Simulation summary

[DFT-PBEsol] Zr2HfC3 (P-3m1, No. 164), in the unit cell of Zr2TiC3: mean density of states in a window of roughly ±0.2 eV centred on EF = 0.142 states/eV per atom, orientationally averaged unscreened plasma frequency = 3.358 eV, bare c-axis plasma frequency ωp,c = 3.430 eV, orientation-averaged ρλ product = 29.35 10⁻¹⁶ Ω m², product of resistivity and electron mean free path in the ab plane = 30.24 10⁻¹⁶ Ω m², ρλ product along [001] = 27.72 10⁻¹⁶ Ω m²
[DFT (LDA)] VAs (P63/mmc, No. 194): mean density of states in a window of roughly ±0.2 eV centred on EF = 0.660 states/eV per atom, avg. Fermi velocity vF = 2.221 10⁵ m/s
[DFT-PBEsol] B2 ScAg (Pm-3m): mean density of states in a window of roughly ±0.2 eV centred on EF = 0.832 states/eV per atom, avg. Fermi velocity vF = 4.501 10⁵ m/s, orientationally averaged unscreened plasma frequency = 5.024 eV, orientation-averaged ρλ product = 10.22 10⁻¹⁶ Ω m²
[WC] α-Pt2Si: mean density of states in a window of roughly ±0.2 eV centred on EF = 0.249 states/eV per atom, avg. Fermi velocity vF = 10.55 10⁵ m/s